First-principles data

grattarolaite (Fe3PO7) (space group R3m), F substituting for O (3-fold site), 7.14% F; DFT (PBEsol) (remark: not the ground state); a: 7.928 Å; unit cell dimension c: 7.058 Å; average nearest-neighbor distance at the 3-coordinate dopant site: 2.094 Å; volumetric strain based on volume per atom: -1.816 %
CaGeO3 perovskite (space group #62), Sr incorporated on the Ca sublattice (SrCa), 1 out of 8; r2SCAN meta-GGA; a: 5.293 Å; length of lattice vector b: 7.473 Å; unit cell dimension c: 5.285 Å; average nearest-neighbor distance at the 8-coordinate dopant site: 2.549 Å; volumetric strain based on volume per atom: 0.930 %
NiYSi (space group #109), Cu incorporated on the Ni sublattice (CuNi), 1 out of 10; r2SCAN meta-GGA; a: 3.997 Å; unit cell dimension c: 13.60 Å; average nearest-neighbor distance at the 3-coordinate dopant site: 2.336 Å; volumetric strain based on volume per atom: 0.392 %
Y2Zn5Si (space group P21/m); r2SCAN meta-GGA; a: 4.239 Å; length of lattice vector b: 8.697 Å; unit cell dimension c: 8.114 Å
Sc7CoBr12 (space group R-3), Se substituting for Br (site 1 of 2), 4.17% Se; r2SCAN meta-GGA; a: 13.91 Å; unit cell dimension c: 9.634 Å; average nearest-neighbor distance at the 3-coordinate dopant site: 2.651 Å; volumetric strain based on volume per atom: -0.557 %
Zn3Au4Ti (space group #123), Ni incorporated on the Au sublattice (NiAu), 1 out of 16; r2SCAN meta-GGA; a: 4.416 Å; unit cell dimension c: 6.472 Å; average nearest-neighbor distance at the 8-coordinate dopant site: 2.629 Å; volumetric strain based on volume per atom: -1.406 %
AlWO4 (space group #65), Lu incorporated on the W sublattice (LuW), 1 out of 4; r2SCAN meta-GGA; a: 6.416 Å; length of lattice vector b: 6.538 Å; unit cell dimension c: 2.967 Å; average nearest-neighbor distance at the 6-coordinate dopant site: 2.136 Å; volumetric strain based on volume per atom: 4.772 %
Sc2Y2CSb2 (space group #139), Bi incorporated on the Sb sublattice (BiSb), 1 out of 10; r2SCAN meta-GGA; a: 4.496 Å; unit cell dimension c: 15.71 Å; average nearest-neighbor distance at the 9-coordinate dopant site: 3.197 Å; volumetric strain based on volume per atom: 0.413 %
VIr3 (space group Pm-3m), Co substituting for Ir, 1 in 24; r2SCAN meta-GGA; a: 3.799 Å; average nearest-neighbor distance at the 12-coordinate dopant site: 2.653 Å; volumetric strain based on volume per atom: -0.833 %
Heusler SnPd2Sc (space group #225), W incorporated on the Sc sublattice (WSc), 1 out of 8; r2SCAN meta-GGA; a: 6.528 Å; average nearest-neighbor distance at the 8-coordinate dopant site: 2.720 Å; volumetric strain based on volume per atom: -0.510 %
Ag2PtSr5 (space group #2), Pd incorporated on the Pt sublattice (PdPt), 1 out of 4; r2SCAN meta-GGA; a: 7.581 Å; length of lattice vector b: 8.427 Å; unit cell dimension c: 9.930 Å; average nearest-neighbor distance at the 6-coordinate dopant site: 3.037 Å; volumetric strain based on volume per atom: 0.203 %
wurtzite-stannite ZnCu2SiS4, Sb incorporated on the Si sublattice (SbSi), 1 out of 4; r2SCAN meta-GGA; a: 7.390 Å; length of lattice vector b: 6.477 Å; unit cell dimension c: 6.193 Å; average nearest-neighbor distance at the 4-coordinate dopant site: 2.515 Å; volumetric strain based on volume per atom: 3.417 %
ordered Ge0.6Si0.4 (space group #44); r2SCAN meta-GGA; a: 3.941 Å; length of lattice vector b: 3.943 Å; unit cell dimension c: 27.83 Å
ZnPd5Hf (space group #123); r2SCAN meta-GGA; a: 4.035 Å; unit cell dimension c: 6.895 Å
FeCrAs (space group #189), Ni incorporated on the Cr sublattice (NiCr), 1 out of 9; DFT (PBEsol) (remark: not the ground state); a: 5.942 Å; unit cell dimension c: 3.590 Å; average nearest-neighbor distance at the 15-coordinate dopant site: 2.780 Å; volumetric strain based on volume per atom: -0.032 %
Ni13Ti3 (space group #187), vanadium incorporated on the Ti sublattice (site 1 of 2), x_V = 11.1%; DFT (PBEsol); a: 4.997 Å; unit cell dimension c: 8.147 Å; average nearest-neighbor distance at the 12-coordinate dopant site: 2.480 Å; volumetric strain based on volume per atom: -0.456 %
α-Al8Cr5 (space group #160), Sn incorporated on the Al sublattice (SnAl) (next to 9 Al and 3 Cr), 1 out of 16; DFT (PBEsol); a: 12.90 Å; unit cell dimension c: 7.741 Å; average nearest-neighbor distance at the 12-coordinate dopant site: 2.730 Å; volumetric strain based on volume per atom: 3.259 %
VCdNaO4 (space group #63), S incorporated on the O sublattice (S_O) (2-fold site), 1 out of 16; HSE06 hybrid DFT; a: 6.014 Å; length of lattice vector b: 9.258 Å; unit cell dimension c: 7.072 Å; average distance from the impurity site to its closest neighbour: 2.193 Å; volumetric strain based on volume per atom: 4.529 %
Cd6S5Se (space group #8); r2SCAN meta-GGA; a: 15.46 Å; length of lattice vector b: 4.197 Å; unit cell dimension c: 9.971 Å
Pb7SSe4Te2 (space group C2/m); r2SCAN meta-GGA; a: 7.655 Å; length of lattice vector b: 4.420 Å; unit cell dimension c: 25.36 Å
ZnAuGe (space group #216), Cd incorporated on the Au sublattice (CdAu), 1 out of 8; r2SCAN meta-GGA; a: 6.091 Å; average nearest-neighbor distance at the 8-coordinate dopant site: 2.765 Å; volumetric strain based on volume per atom: 0.739 %
CoMnGe (space group #194), Mg incorporated on the Co sublattice (MgCo), 1 out of 12; DFT (PBEsol); a: 4.043 Å; unit cell dimension c: 5.059 Å; average nearest-neighbor distance at the 11-coordinate dopant site: 2.621 Å; volumetric strain based on volume per atom: 1.806 %
HP2-SiS2 (space group P21/c), Ir substituting for Si (site 1 of 3), 1 in 12; HSE06 hybrid DFT; a: 7.490 Å; length of lattice vector b: 7.676 Å; unit cell dimension c: 15.17 Å; average nearest-neighbor distance at the 4-coordinate dopant site: 2.235 Å; volumetric strain based on volume per atom: 1.983 %
Cu2Ag3Co2 (space group #8); DFT (PBEsol); a: 9.017 Å; length of lattice vector b: 2.659 Å; unit cell dimension c: 7.869 Å
RbPbAs (space group P63mc); r2SCAN meta-GGA; a: 4.342 Å; unit cell dimension c: 13.09 Å
CaSrSi (space group #157); DFT (PBEsol); a: 7.973 Å; unit cell dimension c: 4.789 Å
Bi2SnBa2 (space group #71); r2SCAN meta-GGA; a: 4.890 Å; length of lattice vector b: 7.568 Å; unit cell dimension c: 10.39 Å; mass per unit volume: 7.007 g/cm3; mean NN distance: 3.390 Å; smallest interatomic separation: 3.172 Å
In8P7As (space group Pmmm), Ge substituting for In (site 1 of 4), 1 in 16; r2SCAN meta-GGA; a: 3.879 Å; length of lattice vector b: 7.783 Å; unit cell dimension c: 11.02 Å; average nearest-neighbor distance at the 6-coordinate dopant site: 2.663 Å; volumetric strain based on volume per atom: -0.942 %
Al2PAs (space group Pca21), S substituting for As, 1 in 8; r2SCAN meta-GGA; a: 6.813 Å; length of lattice vector b: 6.829 Å; unit cell dimension c: 6.833 Å; average nearest-neighbor distance at the 4-coordinate dopant site: 2.479 Å; volumetric strain based on volume per atom: -0.753 %
AlGaZr (space group #62); r2SCAN meta-GGA; a: 6.648 Å; length of lattice vector b: 4.020 Å; unit cell dimension c: 7.908 Å
Ag5F6 (space group #12); DFT (PBEsol); a: 5.483 Å; length of lattice vector b: 9.704 Å; unit cell dimension c: 6.655 Å; mass per unit volume: 6.702 g/cm3; mean NN distance: 2.287 Å; angle between the a and c axes of the conventional cell: 113.9 degrees
Al6IrSi2 (space group #157), Ag incorporated on the Ir sublattice (AgIr), 1 out of 6; r2SCAN meta-GGA; a: 6.649 Å; unit cell dimension c: 3.772 Å; average nearest-neighbor distance at the 9-coordinate dopant site: 2.657 Å; volumetric strain based on volume per atom: 0.579 %